* monoclinic C₅H₁₂N₂S [P2₁/c], at 1 GPa: r2SCAN+D4 (remark: doubtful) electron band mass 3.28 m_e
* orthorhombic FeSn₂TaO₈ [Immm]: PBEsol (remark: not the ground state) electron band mass 3.80 m_e